Calculated properties

| Formula | Space group | Case | Functional | Remark | Result |
|---|---|---|---|---|---|
| ScTiIn | Cmcm | - | r2SCAN + SOC | - | orbital moments (spins along [1 0.08 0], Ti) -0.024 μB; orbital moments (spins along c, Ti) -0.021 μB |
| a-Sc<sub>2</sub>O<sub>3</sub> gate dielectric on Si | - | - | r²SCAN | a learned potential made the glass; this method failed its lab check | insulator density 3.718 g/cm³; insulator's optical permittivity 4.258 |
| La<sub>5</sub>ZnSn<sub>3</sub> | P6<sub>3</sub>/mcm | - | r²SCAN | - | Curie temperature 281 K; mean field temperature 528 K; Curie Weiss temperature 528 K |
| ScFeGe | Pnma | - | r2SCAN + SOC | - | magnetic anisotropy constant 0.028 MJ/m³; magnetic anisotropy energy 0.0084 meV per magnetic atom |
| Ce<sub>2</sub>H<sub>4</sub>Se | R-3m | - | r²SCAN | - | electron effective mass 7.40 electron masses |
| LaMg<sub>3</sub>As<sub>3</sub> | P6<sub>3</sub>/mmc | conduction-band electrons | r2SCAN + SOC | The undoped crystal's own electrons and holes change the coefficient by 10 μV/K or more up to 10¹⁸ per cm³ at 900 K, and the second set's often at heavier doping and lower temperature too. Those values hang on the gap, and on giving electrons and holes the same relaxation time. r2SCAN usually makes a gap too narrow. HSE06 gives these bands a gap of 1.20 eV | highest power factor over relaxation time (300 K) 14 ×10¹⁰ W/(m K² s); highest power factor over relaxation time (600 K) 36 ×10¹⁰ W/(m K² s); highest power factor over relaxation time (900 K) 56 ×10¹⁰ W/(m K² s) |
| Co4Ni8Rh | C2/m | - | r2SCAN + SOC | - | orbital moments (spins along [−0.83 0 1], Rh) 0.064 μB; orbital moments (spins along [1 0 0.52], Rh) 0.065 μB |
| Ca<sub>3</sub>PI<sub>3</sub> | I4<sub>1</sub>32 | temp. 300 K | r2SCAN+rVV10 | - | frequency below which heat is carried in 100 nm grains (50%) 29 cm-1; frequency below which heat is carried in 100 nm grains (90%) 86 cm-1 |
| a-Al<sub>0.7</sub>Y<sub>0.3</sub>O<sub>1.5</sub> gate dielectric on SiGe | - | - | r²SCAN | a learned potential made the glass; this method failed its lab check | insulator density 3.710 g/cm³; insulator's optical permittivity 3.046 |
| hexagonal Laves phase ScRu<sub>2</sub> | - | neutral Sc-site vacancy, under scandium-rich conditions | r²SCAN | ends as Ru on Sc's site beside a vacancy of Ru | formation energy 3.9 eV |
| bismuth cuprate | P4/ncc | Cu 2p XPS peak, reference: copper, in space group 225 | r²SCAN | Divalent Cu's line probably comes out about 2 eV too low, so even the shift's sign may be wrong | binding energy from the valence band top 931.49 eV; binding energy shift -1.21 eV; screening part of the shift -1.17 eV |
| MgZnO<sub>2</sub> | Pmc2<sub>1</sub> | Zn interstitial, growth conditions giving the lowest defect formation energy | r2SCAN with HSE06 band edges | further charges may be stable | formation energy with Fermi level at valence band top (charge +1) 0.94 eV |